formula	symmetry	system	functional	remark	surface energy σ [J/m²]
hexagonal Ho$_3$Er$_3$MnBi$_2$(21$\bar{3}$0) slab	P$\bar{6}$2m	-	r²SCAN	-	0.96
hexagonal V$_2$InN(20$\bar{2}$1) slab	P6$_3$/mmc	-	PBEsol	-	1.63
cubic LiPd$_7$(110) slab	Fm$\bar{3}$m	-	r²SCAN	-	1.72
tetragonal AgZn$_2$InPo$_4$(110) slab	I$\bar{4}$2m	-	r2SCAN+rVV10	-	0.34
cubic W$_{24}$Mo$_7$Si(331) slab	Fm$\bar{3}$m	-	r²SCAN	-	3.52
cubic Gd$_2$Os(111) slab	Fm$\bar{3}$m	-	r2SCAN+rVV10	-	1.12
Ca7Ir16VO48	P1	(010) surface	r²SCAN	-	0.85
tetragonal Ra$_2$CuScO$_4$(110) slab	P4/mmm	-	r²SCAN	may be polar	1.80
trigonal BaTa$_2$O$_6$(11$\bar{2}$2) slab	P$\bar{3}$1m	-	r²SCAN	-	0.72
monoclinic La$_4$Cu$_3$Si(101) slab	Pm	-	r²SCAN	-	0.81
orthorhombic ThTaN$_3$(101) slab	Pnma	-	r2SCAN+rVV10	-	2.06
tetragonal BaPdGe$_3$(111) slab	I4mm	-	r²SCAN	-	0.78